According to r²SCAN, the (110) facet of tetragonal FePd2Zn (P4/mmm, tetragonal) (7.8 Å film) has a net moment of 0.89 μB per atom.
According to r²SCAN, the (11-20) facet of rhombohedral Co7Ir (R-3m, rhombohedral) (3.8 Å film) (remark: doubtful: the cell isn't fully relaxed) has a net moment of 1.84 μB per atom.
At the GGA-PBEsol level, the (11-20) surface of Ti2Co3Al2 (R3m) (6.9 Å film) (remark: doubtful: two programs disagree under PBEsol) shows a net moment of 0.14 μB per atom.
At the r2SCAN+rVV10 level, the (100) facet of tetragonal dirubidium tetrachlorochromate (I4/mmm, tetragonal) (9.9 Å film) shows a net moment of 0.57 μB per atom.